With RPBE at r2SCAN's lattice, we obtain for C on O's site next to interstitial H in alpha-Al2O3 (space group R-3c) (charge 0, C1 symmetry, local vibrational mode: the 2nd highest of 2, a bend or wag of H across its bond to C) a ν_harm of 1159 cm⁻¹. Calculations on an O atom (bonded to 3 Ga; 3.04 Å from the defect) at an O vacancy (charge 0; the missing O was bonded to 3 Ga; nearest metals Ga at 1.4 Å, Ga at 1.5 Å, Ga at 2.1 Å, Ga at 3.2 Å and Ga at 3.3 Å) in amorphous Ga-Zn oxide (Ga:Zn = 5:1) with r²SCAN (remark: not checked against measurements; a learned potential made the glass; with the core hole its sign may differ) yield an initial-state O 1s core-level shift (CLS) from the mean O binding energy in the defect-free film of -0.50 eV and an initial-state oxygen 1s core-electron binding energy minus that of the same atom without the defect of -0.03 eV. With LAK on r2SCAN geometries, we obtain for an O atom (bonded to 1 Ga and 2 Zn; 2.72 Å from the defect) at interstitial H (charge -1; as H on metal; nearest metals Zn at 1.7 Å, Zn at 1.7 Å, In at 2.6 Å, Ga at 3.3 Å and Zn at 3.3 Å) in amorphous-phase InGaZnO4 (remark: such values missed their lab check; a learned potential made the glass; usually not the lowest form at this charge) a ¹⁷O quadrupolar coupling constant C_Q of 4.70 MHz. With RPBE//rev-vdW-DF2, we obtain for the reaction SiH2I* → SiH2* + I* on Mo(321) (remark: the saddle is mainly another motion than the bond's breaking) a forward barrier Ea,fwd, referenced to the adsorbed reactant of 0.27 eV.